A dilute Sr solute in MoP [P-6m2] was studied in r2SCAN (remark: it replaces Mo), where its heat of solution at saturation equals 4.63 eV and its change of volume equals 17.3 Å³ per solute atom.
Within r2SCAN with HSE06 band edges, H at an interstitial site in SrBa2SeO6 [Fm-3m, no. 225] (remark: further charges may be stable) is found to have a transition level above valence band (+1/-1) of 3.09 eV and a transition level below conduction band (+1/-1) of 1.48 eV.
Within r2SCAN, a defect pair of a N substitutional on O and a Zn vacancy defect in wurtzite ZnO (remark: N_O–v_Zn can rearrange into a lower defect) is found to have a transition level above valence band (+1/-2) of 0.80 eV.
Within r2SCAN+rVV10, a random mixed crystal of Sn0.111Hf0.889Se2 [P-3m1, no. 164] is found to have a formation energy of -1.41 eV/atom.
The (100) surface of Te3SeO8 [P-1, no. 2] (O termination above O, half a layer of Te and SeO) was studied in r2SCAN+rVV10, where its outer atoms move out from slab middle (O) equals 0.04 Å.
Within r2SCAN+U, a random mixed crystal of V0.75Ti0.25O2 [Pmma, no. 51] (remark: The cell didn't keep the structure that is given, since the atoms of one kind of site moved 0.11 Å together, so its values are those of a distorted form) is found to have a formation energy of -2.66 eV/atom.
A Ni substitutional on Mg in CdMg2SeS2 [Cmc2_1, no. 36] was studied in r2SCAN+rVV10 with HSE06 band edges, where its transition level above valence band (+1/0) equals 0.74 eV, its transition level below conduction band (+1/0) equals 2.70 eV, its transition level above valence band (0/-1) equals 2.80 eV and its transition level below conduction band (0/-1) equals 0.64 eV.
Within r2SCAN, the (001) surface of Sc4CSb2 [I4/mmm, no. 139] (Sc termination above Sb) is found to have a surface energy of 0.59 J/m2.